Computed values

Within DFT-r2SCAN, Pt2Tl2Ga (space group P-3m1) is found to have a total magnetic moment per atom of 0.00 Bohr magnetons per atom. RhB (rhodium boride) (space group Cmcm) was studied in DFT-r2SCAN, where its total magnetic moment per atom equals 0.00 Bohr magnetons per atom.